DFT results

Q: What does r2SCAN give for CsKTeBr<sub>4</sub> (Pmmm)?
A: The volume per atom is 41 Å^3/atom.

Task: estimate the r2SCAN result for CsGd<sub>2</sub>Pt<sub>7</sub> (R-3m).
Answer: calculated VBM–CBM gap 0.0 eV

Task: estimate the r2SCAN result for ErTh<sub>3</sub>As<sub>4</sub> (Pm-3m).
Answer: volume per atom 26 Å^3/atom

Q: What does r2SCAN give for PaN<sub>2</sub> (P1)?
A: The calculated VBM–CBM gap is 1.0 eV.

Q: What does r2SCAN give for NaNiVO<sub>5</sub> (P-1)?
A: The maximum atomic magnetic moment μ<sub>max</sub> is 1.10 μB and the magnetic polarization J is 0.00 T.

Task: estimate the r2SCAN+rVV10 result for Ag<sub>2</sub>BiTeI<sub>3</sub> (Pm).
Answer: enthalpy of formation -0.3 eV per atom

Q: What does r2SCAN+rVV10 give for BaCu<sub>2</sub>ThSe<sub>4</sub> (Cm)?
A: The volume per atom is 27 Å^3/atom.

Q: What does PBE give for Lu<sub>2</sub>Fe<sub>15</sub>Al<sub>2</sub> (R-3m)?
A: The shear elastic modulus is 68 GPa and the E is 174 GPa.

Task: estimate the PBE result for FeRuSb (F-43m).
Answer: volume per atom 18 Å^3/atom

Q: What does r2SCAN+U give for Ni<sub>19</sub>O<sub>21</sub> (C2/m)?
A: The enthalpy of formation is -1.1 eV per atom.

Task: estimate the r2SCAN linear response, mean field result for NaCrH<sub>4</sub> (P2<sub>1</sub>) (transition: Néel).
Answer: mean-field Néel temperature T_N from linear-response theory 480 K

Q: What does vdW-DF3-opt2 give for Bi<sub>3</sub>IrS<sub>3</sub> (R3)?
A: The net magnetization is 0.0 μ_B/atom.